{"compound": "substitutional Zn on the Ru site at the Σ5(310)[001] symmetric tilt grain boundary of CsCl-type RuAl", "system": "segregant areal density 1.18 nm^-2", "method": "PBEsol", "remark": "not checked against measurements", "lowest segregation energy relative to the same kind of site in bulk RuAl (negative if bound) [eV]": -0.59}
{"compound": "Ca and Si co-doped wurtzite AlN (16.7% and 16.7% of cation sites, respectively)", "system": "single-domain, fully relaxed Al32Ca8Si8N48 supercell, one special quasi-random structure", "method": "PBEsol", "remark": "the same calculation in r2SCAN+rVV10 missed its lab check; functionals disagree widely", "piezoelectric strain constant d33 [pm/V]": 6.5, "film piezoelectric modulus d33,f under substrate clamping, along c [pm/V]": 4.30}
{"compound": "W", "space_group": "Im-3m, No. 229", "system": "freestanding 0.67-nm-thick (110)-oriented thin film, 3 layers of atoms, upper face decorated with ordered chlorine adatoms at an areal density of 7 nm⁻²", "method": "r2SCAN", "separation of atomic planes 1 and 2 from the top after relaxation [Å]": 2.199, "separation of atomic planes 2 and 3 from the top after relaxation [Å]": 2.179}
{"compound": "Si(100)-(2×1):F with one F per dimer atom", "system": "etch step (*Si)CF3 → *SiF + CF2(g) (CF2 leaving; once the site has reacted with 2 F2; C in place of the reacting Si atom), in-plane cell area of 1.18 nm²", "method": "rev-vdW-DF2//r2SCAN+rVV10", "remark": "not checked against measurements; may include the relief of strain in an etched pit; other bonds change too", "reaction energy (to the adsorbed products, before desorption) [eV]": 0.92}